With r2SCAN meta-GGA, we obtain for YMoN₃ in P2₁/m, No. 11 (remark: without LO-TO splitting) a highest zone-center phonon frequency of 953 cm-1.

Calculations on TiO(SO₄) in Pnma, No. 62 with r2SCAN meta-GGA (remark: has imaginary modes; without LO-TO splitting) yield a highest zone-center phonon frequency of 1266 cm-1.

Calculations on Sr₂InIrO₆ in C2/m, No. 12 with PBEsol+U (remark: without LO-TO splitting) yield a highest zone-center phonon frequency of 740 cm-1.

Calculations on SrMn2S4 in Fdd2 with r2SCAN meta-GGA (remark: without LO-TO splitting) yield a highest zone-center phonon frequency of 359 cm-1.